Computed values

Crystal  Case  Method  Shortest bond from adsorbate Ir to surface Ir [Å]  Closest C(ads)–Ir(surf) contact [Å]  Longest intra-adsorbate Ir-C bond length [Å]  Longest carbon-carbon bond length in the adsorbate [Å]
Ir(cyclo[CCHCHCHCH])(cod) adsorbed on Ir(111)  cod: 1,5-cyclooctadiene  rev-vdW-DF2  2.55  2.12  2.24  1.54